First-principles data

formula & space group & theory & density of states within about 0.4 eV of the Fermi level [states/eV per atom] \\
\hline
Nb$_{3}$S$_{4}$ & P6$_{3}$/m & HSEsol & 0.295 \\
Nb13PtB14 & C2 & optB88-vdW & 0.322 \\